Formula	Space group	System	Theory	Formation energy [eV atom⁻¹]
orthorhombic La2Y2Mg2AlGa	Pma2	(2,2) superlattice	PET-OMat-S (machine-learned potential)	-0.30